Relaxed structures from a DFT study of these cases:
- interstitial I in TaN (P-62m)
- a neutral N vacancy in TaN (P-62m)
- I trapped at a vacancy of N in TaN (P-62m)
- a neutral Ta vacancy in TaN (P-62m); the lowest of the inequivalent Ta sites
- I trapped at a vacancy of Ta in TaN (P-62m); the lowest of the inequivalent Ta sites
- I migration by the interstitial mechanism in TaN (P-62m); at rest I takes a site of N and pushes that atom out

They can include metastable forms, forms that only their symmetry keeps from distorting, and reference structures, such as a clean host or a free molecule. Many lattices were held, and may come from another functional. Learned potentials proposed many of the starting structures, and made any amorphous part.

A supercell (1 I, 48 N and 48 Ta atoms), relaxed in r2SCAN:
97
Lattice="5.2104 -9.0247 0 -5.2104 -9.0247 0 0 0 -11.6517" pbc="T T T"
N 1.619 -11.681 -11.575
N -1.018 -10.732 -11.639
N -3.163 -9.017 -11.645
Ta 0.007 -9.002 -11.648
N 2.047 -9.034 -11.645
N 4.193 -7.319 -11.639
N -3.592 -6.37 -11.575
Ta -2.599 -4.513 -11.595
N -0.496 -4.513 -11.615
Ta 0.007 -0.024 -11.648
Ta 1.701 -4.513 -11.293
Ta -2.626 -10.5 -10.187
Ta 2.617 -10.498 -10.168
Ta -2.593 -7.553 -10.168
Ta 2.585 -7.551 -10.187
Ta -0.091 -6.131 -10.173
Ta -0.091 -2.895 -10.173
Ta 0.079 -15.182 -10.117
Ta 0.079 -11.894 -10.118
N -0.585 -13.538 -8.75
N 1.605 -11.756 -8.689
N -1.036 -10.777 -8.714
N 4.164 -10.767 -8.665
N -3.173 -9.034 -8.718
Ta -0.002 -9.024 -8.715
N 2.037 -9.017 -8.718
Ta 5.208 -9.027 -8.715
N -1.046 -7.283 -8.665
N 4.174 -7.274 -8.714
N -3.605 -6.295 -8.69
N 1.564 -6.311 -8.713
Ta -2.593 -4.513 -8.703
N -0.576 -4.513 -8.703
Ta 2.563 -4.513 -8.667
N 1.564 -2.715 -8.713
Ta -0.012 -15.046 -7.277
Ta -0.012 -12.029 -7.277
Ta -2.615 -10.531 -7.273
Ta 2.6 -10.523 -7.26
Ta -2.611 -7.528 -7.26
Ta 2.595 -7.52 -7.273
Ta -0.006 -6.022 -7.274
Ta -0.006 -3.004 -7.274
N -0.569 -13.538 -5.833
N 1.584 -11.769 -5.837
N -1.026 -10.791 -5.83
Ta -5.203 -9.026 -5.827
N -3.165 -9.035 -5.828
Ta 0.007 -9.025 -5.827
N 2.045 -9.016 -5.827
N -1.016 -7.258 -5.828
N 4.184 -7.26 -5.83
N -3.627 -6.282 -5.837
N 1.574 -6.284 -5.819
Ta -2.593 -4.513 -5.832
N -0.554 -4.513 -5.823
Ta 2.597 -4.513 -5.805
N 1.574 -2.742 -5.819
N -1.016 -1.768 -5.828
Ta 0.003 -15.051 -4.403
Ta 0.003 -12.024 -4.403
Ta -2.617 -10.531 -4.38
Ta 2.622 -10.515 -4.399
Ta -2.589 -7.536 -4.4
Ta 2.593 -7.52 -4.38
Ta 0 -6.018 -4.368
Ta 0 -3.008 -4.368
N -0.62 -13.538 -3.03
N 1.634 -11.698 -3.018
N -1.027 -10.751 -2.984
Ta 0.014 -9.004 -2.951
N 4.183 -7.3 -2.984
N -3.577 -6.353 -3.018
Ta -2.605 -4.513 -2.951
Ta 2.59 -4.513 -2.978
Ta 0.014 -0.022 -2.951
N -3.623 -11.76 -2.899
N 4.185 -10.787 -2.948
N -3.158 -9.032 -2.938
N 2.053 -9.019 -2.938
N -1.026 -7.263 -2.948
N 1.588 -6.29 -2.899
N -0.554 -4.513 -2.923
Ta 0.098 -15.256 -1.554
Ta 0.098 -11.819 -1.554
Ta -2.591 -10.476 -1.469
Ta 2.618 -10.505 -1.468
Ta 2.62 -7.575 -1.469
Ta -2.592 -7.546 -1.468
Ta -0.053 -6.057 -1.479
Ta -0.053 -2.969 -1.479
N 1.222 -13.538 -1.418
I -1.137 -13.538 -0.109
N -3.73 -11.562 -0.027
N 4.145 -10.769 -0.015
N -1.065 -7.282 -0.015
N 1.48 -6.488 -0.027

A supercell (1 I, 48 N and 48 Ta atoms), relaxed in r2SCAN:
97
Lattice="5.2104 -9.0247 0 -5.2104 -9.0247 0 0 0 -11.6517" pbc="T T T"
Ta -2.811 -7.535 -10.265
Ta 0.12 -5.851 -10.265
Ta -0.025 -15.063 -10.203
Ta -0.024 -12.169 -10.22
Ta -2.622 -10.558 -10.195
Ta 2.742 -10.582 -10.22
Ta 2.641 -7.517 -10.197
N -1.913 -5.709 -10.152
Ta 0.034 -2.996 -10.202
Ta 0.461 -9.812 -9.049
N -1.015 -16.274 -8.732
N 1.484 -15.315 -8.662
N -0.555 -13.579 -8.717
Ta -2.58 -13.518 -8.732
Ta 2.606 -13.532 -8.686
N 1.56 -11.728 -8.742
N -1.145 -10.981 -8.713
N -3.224 -9.051 -8.723
N 2.278 -9.014 -8.714
Ta 5.187 -9.034 -8.731
I -0.741 -7.745 -8.689
N 1.638 -6.244 -8.724
N -0.497 -4.433 -8.661
N 1.577 -2.745 -8.733
N -0.984 -1.795 -8.718
Ta -0.042 -15.03 -7.251
Ta -2.656 -10.545 -7.263
Ta 2.641 -7.481 -7.262
Ta 0.012 -2.964 -7.253
Ta -0.011 -12.082 -7.247
Ta 2.658 -10.552 -7.247
Ta -2.794 -7.518 -7.171
Ta 0.096 -5.857 -7.172
N 1.546 -15.272 -5.758
Ta -2.595 -13.517 -5.793
N -0.567 -13.535 -5.783
Ta 2.602 -13.521 -5.791
N -3.628 -11.758 -5.797
N 1.579 -11.761 -5.803
N -1.03 -10.778 -5.836
N 4.192 -10.784 -5.785
N -3.197 -9.037 -5.769
Ta -0.005 -9.007 -5.786
N 2.038 -9.011 -5.837
Ta 5.195 -9.019 -5.793
N 4.179 -7.25 -5.796
N -1.035 -7.236 -5.79
N 1.612 -6.257 -5.768
N -0.565 -4.464 -5.759
Ta -0.004 -12.021 -4.369
Ta -2.604 -10.536 -4.36
Ta 2.6 -10.524 -4.368
Ta 2.606 -7.521 -4.36
Ta -0.017 -15.038 -4.349
Ta -2.612 -7.511 -4.344
Ta -0.002 -6.011 -4.344
Ta 0.001 -2.985 -4.349
Ta 0.008 -9.031 -2.954
N 1.579 -15.301 -2.914
Ta -2.602 -13.532 -2.916
N -0.563 -13.531 -2.921
Ta 2.607 -13.53 -2.923
N -3.618 -11.763 -2.92
N 1.58 -11.766 -2.924
N -1.02 -10.799 -2.923
N 4.184 -10.784 -2.921
Ta -5.208 -9.021 -2.916
N -3.164 -9.026 -2.913
N 2.051 -9.029 -2.922
N -1.02 -7.263 -2.917
N 4.178 -7.264 -2.92
N 1.586 -6.28 -2.913
N -0.557 -4.507 -2.915
Ta -0.022 -15.055 -1.487
Ta 0.007 -12.04 -1.465
Ta -2.599 -10.542 -1.468
Ta 2.608 -10.544 -1.465
Ta -2.599 -7.528 -1.469
Ta 2.609 -7.528 -1.468
Ta 0.006 -6.03 -1.469
Ta 0.018 -2.992 -1.486
N 1.503 -15.312 -0.094
N -0.568 -13.575 -0.062
Ta 0.04 -9.089 -0.082
N -0.967 -7.348 -0.069
N -0.509 -4.448 -0.093
N -0.983 -1.779 -0.061
Ta -2.592 -13.539 -0.029
N -3.609 -11.769 -0.013
N 1.597 -11.791 -0.029
N -1.035 -10.833 -0.021
N -3.174 -9.055 -0.04
N 2.088 -9.034 -0.021
N 4.181 -7.272 -0.014
N 1.617 -6.286 -0.04
Ta -2.593 -4.527 -0.044
Ta 0.001 -0.009 -0.028

A supercell (1 I, 48 N and 48 Ta atoms), relaxed in r2SCAN:
97
Lattice="5.2104 -9.0247 0 -5.2104 -9.0247 0 0 0 -11.6517" pbc="T T T"
N 1.468 -15.314 -11.58
N -0.558 -13.575 -11.645
Ta -2.581 -13.515 -11.648
N -3.621 -11.757 -11.648
N 1.57 -11.752 -11.638
N -3.225 -9.044 -11.638
Ta 5.183 -9.034 -11.648
N 4.175 -7.259 -11.648
N 1.63 -6.238 -11.639
Ta -2.603 -4.513 -11.601
N -0.495 -4.418 -11.579
N -0.991 -1.791 -11.645
Ta -0.058 -15.039 -10.169
Ta 0.005 -12.111 -10.158
Ta 2.672 -10.58 -10.157
Ta -2.62 -10.544 -10.183
Ta 2.62 -7.513 -10.183
Ta 0.024 -2.956 -10.169
Ta -2.818 -7.513 -10.084
Ta 0.103 -5.833 -10.084
N 1.537 -15.276 -8.673
Ta -2.598 -13.521 -8.711
N -0.573 -13.545 -8.695
Ta 2.606 -13.532 -8.706
N -3.617 -11.753 -8.718
N 1.585 -11.776 -8.713
N -1.024 -10.798 -8.738
N -3.188 -9.039 -8.697
Ta 0.008 -9.032 -8.715
N 2.05 -9.026 -8.736
Ta 5.197 -9.02 -8.711
N -1.027 -7.251 -8.727
N 4.168 -7.259 -8.718
N 1.608 -6.268 -8.695
N -0.56 -4.46 -8.673
N -1.011 -1.76 -8.697
Ta -0.024 -15.042 -7.265
Ta -0.004 -12.025 -7.278
Ta -2.603 -10.529 -7.273
Ta 2.601 -10.528 -7.277
Ta -2.609 -7.514 -7.265
Ta 2.598 -7.521 -7.273
Ta -0.003 -6.016 -7.265
Ta 0.007 -2.983 -7.265
N 1.571 -15.297 -5.833
Ta -2.604 -13.525 -5.829
N -0.567 -13.525 -5.832
Ta 2.604 -13.527 -5.837
N -3.619 -11.755 -5.832
N 1.578 -11.763 -5.832
N -1.02 -10.792 -5.829
N 4.18 -10.78 -5.832
N -3.169 -9.022 -5.829
Ta 0.003 -9.027 -5.84
N 2.042 -9.027 -5.829
Ta 5.207 -9.017 -5.829
N -1.024 -7.259 -5.832
N 4.17 -7.26 -5.832
N 1.582 -6.275 -5.829
N -0.559 -4.5 -5.833
Ta -0.034 -15.042 -4.399
Ta -0.001 -12.029 -4.375
Ta -2.6 -10.531 -4.382
Ta 2.602 -10.534 -4.376
Ta -2.608 -7.517 -4.394
Ta 2.599 -7.524 -4.383
Ta -0.001 -6.018 -4.393
Ta 0.011 -2.976 -4.398
N 1.486 -15.296 -3.017
N -0.568 -13.549 -2.952
Ta 0.024 -9.06 -2.951
N -3.191 -9.049 -2.968
N -0.982 -7.326 -3.002
N 1.618 -6.27 -2.968
Ta -2.603 -4.513 -2.962
N -0.518 -4.426 -3.019
N -1.009 -1.767 -2.951
Ta -2.592 -13.518 -2.945
N -3.615 -11.751 -2.928
N 1.584 -11.773 -2.933
N -1.027 -10.811 -2.913
N 2.063 -9.03 -2.914
Ta 5.191 -9.024 -2.945
N 4.165 -7.26 -2.929
Ta -2.856 -7.532 -1.554
Ta 0.137 -5.809 -1.554
Ta -0.046 -15.051 -1.466
Ta 0.009 -12.122 -1.485
Ta 2.678 -10.588 -1.484
Ta -2.622 -10.54 -1.464
Ta 2.618 -7.51 -1.464
Ta 0.028 -2.974 -1.466
N -1.923 -5.694 -1.437
N -1.093 -11.001 0
Ta 0.375 -9.67 -0.002
N 2.261 -9.069 0.001
I -0.819 -7.608 -0.018

A supercell (1 I, 48 N and 48 Ta atoms), relaxed in r2SCAN:
97
Lattice="5.2104 -9.0247 0 -5.2104 -9.0247 0 0 0 -11.6517" pbc="T T T"
Ta -0.233 -12.062 -10.314
Ta 2.718 -10.331 -10.312
Ta -0.02 -15.067 -10.201
Ta -2.638 -10.555 -10.2
N -1.277 -9.064 -10.199
Ta -2.607 -7.576 -10.224
Ta 2.61 -7.489 -10.208
Ta 0.056 -6.05 -10.224
Ta 0.016 -3.003 -10.201
N -0.615 -13.58 -8.732
I 1.747 -12.049 -8.747
N -1.045 -10.877 -8.661
N -3.207 -9.071 -8.689
Ta -5.204 -9.015 -8.725
Ta 0.032 -9.037 -8.687
N 2.09 -8.986 -8.726
N 4.182 -7.258 -8.736
N -1.001 -7.18 -8.676
N -3.691 -6.48 -8.73
N 1.611 -6.308 -8.734
Ta -2.266 -5.099 -8.732
N -0.362 -4.549 -8.733
Ta 2.585 -4.533 -8.733
N 1.58 -2.751 -8.726
N -0.979 -1.738 -8.736
Ta -0.015 -15.073 -7.27
Ta -2.637 -10.537 -7.259
Ta 2.62 -7.49 -7.266
Ta 0.021 -3 -7.27
Ta 2.728 -10.342 -7.164
Ta -2.595 -7.594 -7.246
Ta 0.066 -6.052 -7.24
Ta -0.209 -12.066 -7.147
N -1.016 -16.28 -5.809
N -0.583 -13.579 -5.77
N 1.585 -11.776 -5.808
N -1.057 -10.777 -5.756
Ta -5.193 -9.016 -5.796
N -3.164 -9.04 -5.79
Ta 0.01 -9.031 -5.796
N 2.049 -8.981 -5.753
N -1.013 -7.269 -5.802
N -3.626 -6.295 -5.822
N 1.598 -6.285 -5.786
Ta -2.591 -4.53 -5.805
N -0.549 -4.513 -5.818
Ta 2.594 -4.521 -5.796
N 1.576 -2.751 -5.806
N -0.986 -1.761 -5.777
Ta 0.006 -15.059 -4.359
Ta -2.621 -10.536 -4.351
Ta 2.609 -10.538 -4.351
Ta -2.603 -7.521 -4.365
Ta 2.615 -7.506 -4.352
Ta 0.001 -6.02 -4.365
Ta 0.004 -3.013 -4.359
Ta 0.003 -12.041 -4.348
N -1.015 -16.281 -2.915
N -0.559 -13.553 -2.92
Ta -2.603 -13.538 -2.914
N 1.59 -11.778 -2.92
N -1.023 -10.796 -2.923
Ta -5.204 -9.022 -2.916
N -3.163 -9.021 -2.915
Ta 0.006 -9.025 -2.93
N 2.051 -9.022 -2.922
N -1.02 -7.255 -2.922
N -3.621 -6.286 -2.916
N 1.582 -6.276 -2.92
Ta -2.597 -4.518 -2.917
N -0.558 -4.513 -2.92
N 1.576 -2.751 -2.914
N -1.017 -1.771 -2.916
Ta 0.005 -15.055 -1.47
Ta 0.007 -12.053 -1.492
Ta -2.618 -10.535 -1.48
Ta 2.607 -10.535 -1.48
Ta -2.601 -7.517 -1.467
Ta 2.612 -7.503 -1.479
Ta 0.004 -6.01 -1.474
Ta 0 -3.011 -1.47
N -1.036 -10.842 -0.132
N -3.215 -9.034 -0.07
Ta 0.029 -9.031 -0.072
N 2.067 -8.977 -0.079
N -0.99 -7.209 -0.072
Ta -0.004 -18.038 -0.038
N -1.023 -16.271 -0.016
N 1.573 -15.314 -0.014
N -0.588 -13.577 -0.047
N 1.585 -11.775 -0.022
N 1.593 -6.283 -0.036
Ta -2.596 -4.527 -0.024
N -0.553 -4.505 -0.005
Ta 2.586 -4.518 -0.03
N 1.566 -2.745 -0.021
N -0.994 -1.765 -0.047

A supercell (1 I, 48 N and 48 Ta atoms), relaxed in r2SCAN:
97
Lattice="5.2104 -9.0247 0 -5.2104 -9.0247 0 0 0 -11.6517" pbc="T T T"
N 1.44 -15.354 -11.607
Ta -2.607 -13.509 -11.641
Ta 0.375 -9.672 -11.647
N -3.207 -9.034 -11.646
N 1.636 -6.25 -11.615
N -1.886 -3.479 -10.25
Ta -0.057 -15.042 -10.168
Ta -0.014 -12.106 -10.162
Ta 2.702 -10.579 -10.175
Ta -2.622 -10.54 -10.197
Ta 2.645 -7.526 -10.178
Ta 0.066 -3.059 -10.22
Ta -2.804 -7.502 -10.091
Ta 0.163 -5.897 -10.031
Ta 0 -18.046 -8.706
N 1.533 -15.302 -8.665
N -0.574 -13.551 -8.694
Ta -2.596 -13.523 -8.701
N 1.547 -11.786 -8.687
N -3.617 -11.748 -8.729
N -1.029 -10.8 -8.738
N -3.179 -9.04 -8.704
Ta 0.019 -9.047 -8.713
N 2.065 -9.032 -8.726
N -1.016 -7.275 -8.697
N 4.183 -7.266 -8.707
N 1.65 -6.291 -8.666
Ta -2.594 -4.551 -8.673
N -0.982 -1.746 -8.685
N -0.491 -4.547 -8.602
Ta -0.018 -15.045 -7.258
Ta -0.005 -12.032 -7.276
Ta -2.604 -10.528 -7.279
Ta 2.605 -10.541 -7.282
Ta -2.605 -7.518 -7.26
Ta 2.613 -7.536 -7.257
Ta 0.006 -2.998 -7.274
Ta 0.015 -6.044 -7.226
Ta -0.001 -18.04 -5.83
N 1.572 -15.298 -5.823
Ta -2.603 -13.531 -5.824
N -0.569 -13.532 -5.829
N -3.616 -11.755 -5.843
N 1.577 -11.766 -5.831
N -1.022 -10.796 -5.836
N 4.182 -10.779 -5.843
N -3.168 -9.021 -5.831
Ta 0.005 -9.037 -5.835
N 2.043 -9.031 -5.827
N -1.021 -7.273 -5.813
N 4.174 -7.26 -5.819
N 1.589 -6.284 -5.804
Ta -2.601 -4.507 -5.822
N -0.548 -4.509 -5.822
Ta -0.029 -15.041 -4.391
Ta -0.005 -12.029 -4.384
Ta -2.598 -10.522 -4.395
Ta 2.599 -10.528 -4.385
Ta -2.609 -7.512 -4.391
Ta 2.595 -7.523 -4.368
Ta -0.005 -6.021 -4.369
Ta 0.017 -2.966 -4.421
N 1.5 -15.281 -3.004
Ta -2.602 -13.515 -2.954
N -0.58 -13.549 -2.957
N -3.598 -11.73 -2.956
N 4.198 -10.768 -2.988
Ta 0.013 -9.057 -2.952
N -3.188 -9.038 -2.971
Ta 5.195 -9.01 -2.956
N -1.005 -7.326 -2.995
Ta -2.588 -4.488 -2.967
N -0.5 -4.407 -3.041
N 1.576 -11.765 -2.947
N -1.027 -10.804 -2.932
N 2.053 -9.024 -2.909
N 4.162 -7.252 -2.925
N 1.602 -6.267 -2.937
Ta -2.822 -7.519 -1.558
Ta -0.054 -15.049 -1.469
Ta -0.016 -12.11 -1.506
Ta 2.689 -10.595 -1.502
Ta -2.611 -10.523 -1.472
Ta 2.607 -7.501 -1.453
Ta 0.145 -5.7 -1.498
Ta 0.06 -2.924 -1.533
N -1.893 -5.645 -1.405
N -0.935 -1.769 -0.06
N -0.577 -13.574 0
Ta 2.498 -13.566 -0.009
N -3.63 -11.746 -0.021
N 1.473 -11.719 -0.047
N -1.111 -10.99 -0.008
N 2.268 -9.078 -0.005
Ta 5.204 -9.019 -0.016
I -0.785 -7.573 -0.024
N 4.171 -7.257 -0.003

A supercell (1 I, 48 N and 48 Ta atoms), relaxed in r2SCAN:
97
Lattice="5.2104 -9.0247 0 -5.2104 -9.0247 0 0 0 -11.6517" pbc="T T T"
N -3.133 -9.013 -11.629
N 1.559 -6.304 -11.63
Ta -0.056 -15.047 -10.217
Ta 0.003 -12.084 -10.2
Ta -2.644 -10.576 -10.202
Ta 2.647 -10.559 -10.2
Ta 2.663 -7.512 -10.203
Ta -2.711 -7.411 -10.191
Ta -0.039 -5.874 -10.192
Ta 0.032 -2.961 -10.218
I -0.294 -8.507 -9.626
N -0.611 -13.613 -8.793
N -0.93 -1.767 -8.79
N 1.451 -15.296 -8.744
N -3.599 -11.763 -8.744
N 1.598 -11.798 -8.748
N -1.041 -10.93 -8.712
N 2.176 -9.076 -8.708
Ta -5.174 -9.012 -8.742
N -3.128 -9.001 -8.736
N 4.168 -7.277 -8.743
N 1.544 -6.302 -8.738
Ta -2.571 -4.57 -8.737
Ta 2.577 -4.537 -8.74
N -0.504 -4.395 -8.748
N -1.378 -6.642 -8.617
Ta 0.423 -9.756 -7.687
Ta -0.071 -15.08 -7.271
Ta -0.013 -12.28 -7.287
Ta 2.823 -10.643 -7.286
Ta -2.577 -10.536 -7.282
Ta 2.594 -7.546 -7.282
Ta 0.068 -2.971 -7.27
Ta -2.684 -7.449 -7.24
Ta -0.023 -5.918 -7.24
N -0.925 -10.751 -5.898
N 1.963 -9.085 -5.894
N 1.519 -15.294 -5.802
N -0.598 -13.589 -5.753
N -3.585 -11.751 -5.813
N 1.603 -11.806 -5.82
Ta -5.185 -9.017 -5.813
N -3.142 -9.007 -5.816
N 4.152 -7.286 -5.815
N -1.122 -7.084 -5.777
N 1.557 -6.294 -5.814
Ta -2.598 -4.52 -5.798
N -0.537 -4.453 -5.802
Ta 2.588 -4.527 -5.813
N -0.957 -1.763 -5.756
Ta -0.119 -8.817 -5.508
Ta -0.042 -15.056 -4.35
Ta 0.008 -12.03 -4.389
Ta -2.581 -10.515 -4.388
Ta 2.599 -10.538 -4.389
Ta 2.577 -7.532 -4.386
Ta -0.013 -5.95 -4.35
Ta 0.03 -2.975 -4.351
Ta -2.657 -7.473 -4.35
N 1.549 -15.291 -2.897
N -0.58 -13.536 -2.92
N -3.61 -11.756 -2.914
N 1.587 -11.779 -2.92
N -1.016 -10.804 -2.937
N 4.195 -10.774 -2.919
Ta -5.196 -9.015 -2.905
N -3.156 -9.015 -2.912
Ta -0.005 -9.013 -2.937
N 2.048 -9.036 -2.936
N 4.168 -7.267 -2.913
N -1.05 -7.208 -2.907
N 1.569 -6.282 -2.911
Ta -2.602 -4.512 -2.91
N -0.556 -4.476 -2.898
Ta 2.594 -4.516 -2.905
Ta -0.024 -15.039 -1.464
Ta 0.005 -12.051 -1.467
Ta -2.599 -10.531 -1.467
Ta 2.617 -10.545 -1.468
Ta -2.621 -7.502 -1.463
Ta 2.601 -7.525 -1.467
Ta -0.007 -5.998 -1.463
Ta 0.005 -2.983 -1.465
Ta 0.054 -9.117 -0.353
N -1.031 -7.24 -0.104
N 1.546 -15.291 -0.02
N -0.584 -13.542 -0.021
Ta 2.604 -13.532 -0.013
N -3.611 -11.768 -0.024
N 1.588 -11.778 -0.011
N -1.027 -10.812 -0.018
Ta -5.186 -9.018 -0.008
N 2.062 -9.031 -0.021
N 4.179 -7.271 -0.024
N -0.554 -4.474 -0.021
Ta 2.59 -4.529 -0.008
N -1.009 -1.751 -0.02

A supercell (1 I, 47 N and 48 Ta atoms), relaxed in r2SCAN:
96
Lattice="5.2104 -9.0247 0 -5.2104 -9.0247 0 0 0 -11.6517" pbc="T T T"
Ta 0.06 -15.093 -10.171
Ta 0.022 -12.032 -10.19
Ta 2.57 -10.535 -10.184
Ta 2.617 -7.601 -10.17
Ta -2.59 -7.494 -10.184
Ta -0.015 -6.043 -10.189
Ta -2.48 -10.341 -10.078
Ta -0.225 -3.022 -10.079
Ta -2.596 -13.551 -8.723
N -0.553 -13.546 -8.74
Ta 2.589 -13.548 -8.713
N 1.573 -11.776 -8.725
N -0.985 -10.788 -8.694
N 4.147 -10.773 -8.674
N -3.166 -8.98 -8.672
Ta 0.018 -9.015 -8.713
N 2.045 -9.04 -8.707
N -1.016 -7.253 -8.726
N 4.197 -7.275 -8.727
N -3.619 -6.29 -8.708
N 1.584 -6.295 -8.741
N -0.584 -4.543 -8.696
N 1.581 -2.744 -8.724
Ta 0.006 -0.01 -8.722
Ta -0.003 -15.05 -7.28
Ta 0.001 -12.043 -7.274
Ta -2.605 -10.536 -7.264
Ta 2.588 -10.534 -7.265
Ta -2.599 -7.506 -7.265
Ta 2.607 -7.522 -7.28
Ta 0.006 -6.028 -7.274
Ta -0.001 -3.011 -7.264
N 1.576 -15.306 -5.827
N -0.562 -13.546 -5.827
N 1.575 -11.777 -5.827
N -1.017 -10.797 -5.827
N 4.184 -10.793 -5.827
N -3.165 -9.023 -5.827
Ta 0.007 -9.022 -5.827
N 2.046 -9.022 -5.827
N -1.015 -7.254 -5.827
N 4.188 -7.26 -5.827
N 1.588 -6.287 -5.827
Ta -2.607 -4.517 -5.827
N -0.561 -4.52 -5.827
Ta 2.607 -4.517 -5.827
N 1.583 -2.75 -5.827
Ta 0.001 -0.001 -5.827
Ta -0.003 -15.049 -4.374
Ta 0.001 -12.043 -4.38
Ta -2.605 -10.535 -4.391
Ta 2.588 -10.534 -4.389
Ta -2.599 -7.506 -4.389
Ta 2.607 -7.522 -4.373
Ta 0.006 -6.028 -4.38
Ta 0 -3.011 -4.39
N -0.985 -10.788 -2.96
N 4.147 -10.773 -2.98
N -3.166 -8.98 -2.982
N -0.584 -4.543 -2.958
Ta -2.596 -13.551 -2.93
N -0.553 -13.546 -2.914
Ta 2.589 -13.548 -2.941
N 1.573 -11.776 -2.93
Ta 0.018 -9.015 -2.941
N 2.045 -9.04 -2.948
N -1.016 -7.253 -2.928
N 4.197 -7.275 -2.927
N -3.619 -6.29 -2.946
N 1.584 -6.295 -2.912
N 1.581 -2.744 -2.93
Ta 0.006 -0.01 -2.932
Ta -2.48 -10.341 -1.576
Ta -0.226 -3.022 -1.575
Ta 0.06 -15.094 -1.483
Ta 0.022 -12.032 -1.465
Ta 2.57 -10.535 -1.47
Ta 2.617 -7.601 -1.483
Ta -2.59 -7.494 -1.47
Ta -0.015 -6.042 -1.465
N -0.364 -13.593 -0.001
Ta 2.584 -13.561 -0.001
I -3.46 -12.051 -0.001
N 1.587 -11.779 -0.001
N -0.969 -10.757 -0.001
N 4.145 -10.803 -0.001
N 2.06 -9.07 -0.001
N -3.14 -8.991 -0.001
Ta 0.032 -9.016 -0.001
N -1.022 -7.266 -0.001
N 4.19 -7.266 -0.001
N 1.524 -6.49 -0.001
N -3.6 -6.317 -0.001
Ta 2.936 -5.101 -0.002
N -0.617 -4.542 -0.001
Ta 0.01 -0.017 -0.001

A supercell (1 I, 47 N and 48 Ta atoms), relaxed in r2SCAN:
96
Lattice="5.2104 -9.0247 0 -5.2104 -9.0247 0 0 0 -11.6517" pbc="T T T"
Ta -0.005 -18.035 -11.649
N 4.157 -7.206 -11.63
Ta -2.165 -14.297 -11.303
Ta 0.135 -15.061 -10.179
Ta 0.045 -12.024 -10.193
Ta 2.597 -10.535 -10.184
Ta 2.551 -7.64 -10.178
Ta -2.597 -7.517 -10.184
Ta -0.029 -6.055 -10.193
Ta -2.52 -10.401 -10.112
Ta -0.161 -3.013 -10.111
Ta -2.578 -13.581 -8.665
N -0.522 -13.536 -8.712
N 1.59 -11.779 -8.727
N -0.995 -10.794 -8.711
N 4.169 -10.778 -8.691
N 2.045 -9.062 -8.676
Ta -5.208 -9.023 -8.72
N -3.166 -9.003 -8.692
Ta 0.015 -9.031 -8.715
N -1.02 -7.269 -8.727
N 4.196 -7.272 -8.715
N -3.596 -6.298 -8.678
N 1.561 -6.313 -8.712
Ta -2.603 -4.526 -8.716
N -0.571 -4.537 -8.713
N 1.596 -2.77 -8.738
Ta 0 -15.052 -7.278
Ta 0.009 -12.036 -7.274
Ta -2.602 -10.544 -7.274
Ta 2.6 -10.541 -7.263
Ta -2.599 -7.518 -7.262
Ta 2.608 -7.524 -7.277
Ta -0.002 -6.034 -7.273
Ta 0.005 -3.015 -7.274
Ta 0.001 -18.044 -5.825
N 1.577 -15.303 -5.823
Ta -2.599 -13.543 -5.792
N -0.553 -13.54 -5.818
N 1.581 -11.774 -5.824
N -1.018 -10.793 -5.829
N 4.188 -10.789 -5.831
N -3.167 -9.025 -5.832
Ta 0.006 -9.022 -5.826
N 2.047 -9.021 -5.823
N -1.021 -7.258 -5.823
N 4.184 -7.254 -5.82
N 1.581 -6.287 -5.816
Ta -2.604 -4.513 -5.825
N -0.56 -4.517 -5.829
N 1.584 -2.75 -5.827
Ta -0.006 -15.04 -4.369
Ta 0.008 -12.033 -4.379
Ta -2.609 -10.525 -4.398
Ta 2.594 -10.525 -4.389
Ta -2.61 -7.504 -4.389
Ta 2.602 -7.511 -4.368
Ta -0.004 -6.031 -4.378
Ta -0.007 -2.999 -4.397
Ta -2.608 -13.525 -2.952
N -0.986 -10.769 -2.974
N 4.155 -10.76 -2.978
N -3.175 -8.983 -2.978
N -0.597 -4.532 -2.973
N 1.571 -2.727 -2.956
Ta -0.003 -18.038 -2.93
N -0.563 -13.521 -2.901
Ta 2.585 -13.539 -2.946
N 1.585 -11.76 -2.937
Ta 0.017 -9.006 -2.946
N 2.048 -9.027 -2.946
N -1.033 -7.257 -2.936
N 4.183 -7.249 -2.924
N -3.627 -6.284 -2.944
N 1.569 -6.269 -2.901
Ta -2.497 -10.373 -1.573
Ta -0.196 -3.019 -1.573
Ta 0.048 -15.057 -1.484
Ta 0.045 -11.99 -1.472
Ta 2.59 -10.519 -1.474
Ta 2.59 -7.562 -1.484
Ta -2.608 -7.502 -1.473
Ta -0.062 -6.039 -1.471
I 1.849 -3.211 -0.084
Ta 2.585 -13.553 -0.003
N -0.328 -13.518 -0.027
N 1.612 -11.757 -0.001
N -0.971 -10.756 -0.001
N 4.179 -10.789 0
N 2.06 -9.07 -0.023
N -3.162 -9.018 -0.001
Ta 0.027 -9.013 -0.002
N -1.047 -7.277 -0.001
N 1.45 -6.467 -0.028
N -3.594 -6.318 -0.022
N -0.619 -4.538 -0.002
